First-principles data

formula; symmetry; system; functional; remark; result
In2CuAu3Sn3; P3m1, No. 156; -; r2SCAN; -; "lattice constant a 4.616 Å; lattice constant c 11.16 Å; density 10.00 g/cm³; mean distance to the nearest neighbour 2.762 Å"
LiGa3; Pm-3m, No. 221; -; HISS; -; volume 16 Å³/atom
Zr6P3Se4S2; C2/m, No. 12; -; PET-OMat-S (machine-learned potential); doubtful: it includes the strain energy of another functional's geometry; formation energy -1.4 eV/atom
V2NbB4; Immm, No. 71; -; PET-OMat-S (machine-learned potential); without LO-TO splitting; highest zone-center phonon frequency 772 cm-1
Ni3Au2AgPb2; Amm2, No. 38; -; OFR2; doubtful: it includes the strain energy of another functional's geometry; formation energy 0.2 eV/atom
Ta5B6; Cmmm; -; r2SCAN; -; density of states within about 0.4 eV of the Fermi level 0.241 states/eV per atom
La4ZnCd2HgSi4; C2; at 4.5 GPa; PET-OMAD-S (machine-learned potential); -; volume 22 Å³/atom
La5YAs6; C2/m, No. 12; -; SevenNet-0 (machine-learned potential); -; lowest optical phonon at the zone centre (negative if imaginary) 72.00 cm⁻¹
In3P2As; I-4m2, No. 119; -; B1WC; doubtful: it includes the strain energy of another functional's geometry; energy relative to the P-4m2 order with 44% unlike pairs 0.037 meV/atom
cubic perovskite SrSiO3; -; -; GAM; doubtful; hole mass (harmonic mean over directions) 0.935 m_e
Sc3Al; Pm-3m, No. 221; -; HSEsol; -; bulk modulus 68 GPa
MoCo3; R-3m, No. 166; in the unit cell of TaCo3; PBEsol; -; "density of states within about 0.4 eV of the Fermi level 0.982 states/eV per atom; spin polarisation near the Fermi level -4.91 %; largest spin moment on one atom 0.392 μB"